Simulation summary

a-InGaZnO4 at a low density of 5.24 g/cm³, Ga atom (bonded to 4 O; 3.81 Å from the defect) at interstitial H (charge +1; as a hydroxyl; nearest metals Ga at 2.4 Å, Ga at 2.5 Å, Ga at 2.5 Å, Ga at 2.6 Å and Zn at 2.8 Å) by HSE06 on r²SCAN geometries (remark: such values missed their lab check; a learned potential made the glass) → quadrupole coupling C_Q of ⁷¹Ga 19.3 MHz